Crystal  Theory  Remark  Activation energy Ea (reference: reactants adsorbed separately) [eV]
β-Mo2N(001) surface reaction H2O(ad) + Cl(ad) → HCl(ad) + OH(ad) (Mo/N termination)  optB88-vdW//rev-vdW-DF2  the same calculation in rev-vdW-DF2 missed its lab check; a lower minimum lies just before the saddle; the top lies below the separated reactants or products  1.30